DFT results

crystal, symmetry, system, theory, remark, result
hcp Ni, P63/mmc, -, PBEsol, -, lowest optical phonon at the zone centre (negative if imaginary) 143.0 cm⁻¹
Ir2Ga3, P-3m1, -, BEEF-vdW, -, density of states within about 0.2 eV of the Fermi level 0.564 states/eV per atom; shear modulus (Hill average) 45.66 GPa; Young's modulus (Hill average) 124.6 GPa; elastic constant C11 215.2 GPa; elastic constant C12 116.7 GPa; elastic constant C13 116.8 GPa
PbCl4, C2/c, under 4.5 GPa, PBEsol+D3(BJ), -, lowest optical phonon at the zone centre (negative if imaginary) 36.21 cm⁻¹
AuFe, P4/nmm, -, HSE06, -, computed band gap 0.0 eV
ordered Mg0.8Zn0.2Te, R3m, -, PBEsol, without LO-TO splitting, top optical phonon 284 cm⁻¹
Ta2Se, P4/nmm, "+3% biaxial strain in (001), no Poisson relaxation", HSE06+D3(BJ), -, lowest optical phonon at the zone centre (negative if imaginary) 53.03 cm⁻¹
AgNiHf, I4mm, -, BEEF-vdW, -, "density of states within about 0.2 eV of the Fermi level 0.385 states/eV per atom; mean Fermi velocity 4.953 10⁵ m/s; Drude plasma energy (mean over directions) 4.104 eV; Drude plasma energy (in the basal plane) 4.437 eV; Drude plasma energy (along c) 3.339 eV; resistivity times mean free path, ρλ (mean over directions) 15.59 10⁻¹⁶ Ω m²"
SrLuZn2Si2, P-3m1, -, HSE12s, -, density of states within about 0.2 eV of the Fermi level 0.406 states/eV per atom